Calculated properties

Q: What does r2SCAN+rVV10 give for Al<sub>4</sub>V<sub>2</sub>O<sub>11</sub> [#150]?
A: The calculated energy gap is 3.25 eV.

Task: estimate the PBE result for HfAs [#225].
Answer: calculated energy gap 0.00 eV